Calculated properties

crystal  system  method  remark  result
dried amorphous SiO₂ surface with strained, exposed Si and a free OH density of 1.4 nm⁻²  N atom (bonded to 2 C and Sn; one of 2 alike) of intact adsorbed Sn(NMe2)4, surface coverage 0.69 nm⁻²  r2SCAN ΔSCF on r2SCAN+rVV10 geometries  its lab check passed, but had no case like this; one small patch, and a learned potential made the glass; the surface is metastable, as it has a lower form  N 1s binding energy (referenced to the vacuum level of the adsorbate-free surface, calibrated to one measured line) 404.33 eV
hydroxylated m-HfO₂(001) at a bridging OH coverage of 7.6 nm⁻²  N atom (in C4H12HfN2; bonded to 2 C and Hf, and to Hf of the surface) of the adsorbed product of the step O-H* + O-Hf(NMe2)3* → (O)2Hf(NMe2)2* + HNMe2 (earlier: Hf(NMe2)4 binds at O-H and loses NMe2 as HNMe2), surface coverage 0.95 nm⁻²  PBEsol ΔSCF on r2SCAN+rVV10 geometries  its lab check passed, but had no case like this; the product may have lower forms  N 1s binding energy (referenced to the vacuum level of the adsorbate-free surface, calibrated to one measured line) 403.15 eV
bare cubic TaN(100), distorted  surface N atom (bonded to 5 Ta, and to Mo of the adsorbate; 0.6 Å below the adsorbate-free surface's top heavy atom) beside reacted MoOCl4 (split into Cl4Mo (on N and Ta) and O (on Ta)), coverage 0.65 per nm²  PBEsol ΔSCF on r2SCAN+rVV10 geometries  its lab check passed, but had no case like this; the thin slab distorts; the surface is metastable, as it has a lower form; the slab is probably too thin, so it may be 0.4 eV off; other products may be lower  N 1s core-level binding energy (CLBE, Fermi-level reference, aligned to one measured peak) 398.33 eV; N 1s CLS relative to the substrate component -0.31 eV
OH-terminated amorphous InGaZnO₄ (6.9 OH nm⁻²)  N atom (in C8H23N2Si; bonded to H, 2 C and Si; donating an H bond to O) of reacted SiH2(NEt2)2 (turned into C8H23N2Si (with H from the slab, on Ga and O)), surface coverage 0.43 nm⁻²  PBEsol ΔSCF on r2SCAN+rVV10 geometries  its lab check passed, but had no case like this; one small patch, and a learned potential made the glass; the surface is metastable, as it has a lower form; other products may be lower  N 1s binding energy (referenced to the vacuum level of the adsorbate-free surface, calibrated to one measured line) 404.46 eV
model of the nitrided SiO₂–4H-SiC(112̄0) interface  N atom (bonded to 1 H at 1.03 Å and 3 Si at 1.84 to 1.87 Å; bonded to the added H; 1.1 Å into the 4H-SiC from the interface) at interstitial H (charge +1; 1.9 Å into the 4H-SiC from the interface) in a stack  PBEsol ΔSCF on HSE06 geometries  atoms' shifts narrowly missed their lab check; one small model of the interface  N 1s core-electron binding energy (CEBE) from the 4H-SiC VBM, with one-line calibration to experiment 398.91 eV
bare NiSi(010), in the setting Pnma, whose b is the shortest axis  N atom (bonded to C and W, and to Si of the surface) of intact adsorbed W(NtBu)2(NMe2)2, coverage 0.44 per nm²  RPBE ΔSCF on r2SCAN+rVV10 geometries  its lab check passed, but had no case like this; the thin slab distorts; the surface is metastable, as it has a lower form; partly dissociated, with a bond stretched by over 18%  N 1s core-level binding energy (CLBE, Fermi-level reference, aligned to one measured peak) 397.45 eV
bare β-Si3N4(10-10)  N atom (bonded to 2 H and C, and to Si of the surface) of intact adsorbed aniline, coverage 0.76 per nm²  PBEsol ΔSCF on r2SCAN+rVV10 geometries  its lab check passed, but had no case like this; at best metastable, as a reacted form is lower; a bond of the surface opens  N 1s binding energy (referenced to the vacuum level of the adsorbate-free surface, calibrated to one measured line) 408.51 eV; N 1s CLS relative to the substrate component 4.85 eV